Simulation summary

Calculations on Zr2SiGe [Pmc21] (1 + 1 superlattice) with r²SCAN yield a ρ of 6.459 g cm⁻³, an avg. NN distance r_NN of 2.644 Å, an a-axis length of 3.847 Å, a unit cell dimension b of 5.362 Å, a unit-cell edge length c of 7.058 Å and a mean separation ⟨d⟩ between silicon and its 9 closest neighbors of 2.752 Å. Calculations on WRu3Al2 [Cmmm] with PBEsol yield an electronic DOS in a window of about ±0.4 eV centered on the Fermi energy of 0.287 states/eV per atom. Calculations on AuIn2Sn2Sb [P2/c] (2 + 2 superlattice) with r²SCAN yield a formation energy of 0.0 eV/atom. Calculations on NbSe2 [R-3m] with r²SCAN-L (remark: doubtful: it includes the strain energy of another functional's geometry) yield a formation energy of -0.9 eV/atom. Calculations on Hf2HgN [P6_3/mmc] with PBEsol yield a mean atomic volume of 16 Å³/atom. With r²SCAN, we obtain for ordered KAl0.5In0.5Sb [P2/m] (2/2 superlattice) a formation energy of -0.5 eV/atom. Calculations on InCu [P6_3/mmc] with PET-OMAD-S (machine-learned potential) yield a formation energy of 0.0 eV/atom. Calculations on LiBaCaCuO4 [Pmm2] (2 + 2 superlattice) with PBEsol (remark: doubtful: the gap is so narrow that the bands may be inverted) yield an average electron effective mass of 1.34 mₑ.